Simulation summary

crystal & space group & case & theory & remark & result \\
\hline
Mn$_{3}$PdC & Pm$\bar{3}$m & - & PBEsol & not the ground state & lowest optical phonon at the zone centre (negative if imaginary) 159.2 cm⁻¹ \\
Rb₂AgCuTe₂ (rubidium silver copper telluride) & P6̄m2 & - & r²SCAN & - & lowest optical phonon at the zone centre (negative if imaginary) 33.05 cm⁻¹; mean lattice thermal conductivity at 300 K 0.853 W/(m K); lattice thermal conductivity across the c axis at 300 K 1.033 W/(m K); lattice thermal conductivity along the c axis at 300 K 0.492 W/(m K); mean lattice thermal conductivity at 300 K with a single isotope of each element 0.857 W/(m K) \\
SnSi$_{3}$ & P$\bar{4}$m2 & - & PET-MAD-S 1.6 (machine-learned potential) & - & lowest optical phonon at the zone centre (negative if imaginary) 111.3 cm⁻¹ \\
Hg$_{3}$ZnS$_{4}$ & I$\bar{4}$2m & - & PET-MAD-S 1.6 (machine-learned potential) & - & lowest optical phonon at the zone centre (negative if imaginary) 24.14 cm⁻¹ \\
CdPb4SSe4 & I-4m2 & on the lattice of CdHg4SSe4 & PBEsol & - & lowest optical phonon at the zone centre (negative if imaginary) -87.07 cm⁻¹ \\
Bi$_{2}$PbSnO$_{6}$ & R$\bar{3}$ & - & PET-MAD-S 1.6 (machine-learned potential) & - & lowest optical phonon at the zone centre (negative if imaginary) 49.07 cm⁻¹ \\
Mg$_{2}$Hg$_{5}$S$_{7}$ & R3m & [0001], [1$\bar{1}$00] shear strain component = +3% & PBEsol & - & lowest optical phonon at the zone centre (negative if imaginary) 15.28 cm⁻¹ \\
BaS3 & Aea2 & - & PET-OMat-S+D3(BJ) (machine-learned potential) & - & lowest optical phonon at the zone centre (negative if imaginary) 58.74 cm⁻¹ \\
Ba2Nb2O7 & C2/m & - & LDA & - & lowest optical phonon at the zone centre (negative if imaginary) 56.35 cm⁻¹ \\
Ca2V2O7 & P-1 & +2% biaxial strain in the (001) plane, other dimensions held & PBEsol & - & lowest optical phonon at the zone centre (negative if imaginary) 63.55 cm⁻¹; mean electronic relative permittivity 3.995; long-wavelength refractive index (mean over directions) 1.999 \\
fluorite-type PtSn2 & Fm-3m & - & HSE12s+SOC & - & lowest optical phonon at the zone centre (negative if imaginary) 133.6 cm⁻¹ \\
HfZrS$_{3}$Se & Pm & ε_[001] = +1%, uniaxial & r2SCAN+D3(BJ) & - & lowest optical phonon at the zone centre (negative if imaginary) 63.74 cm⁻¹ \\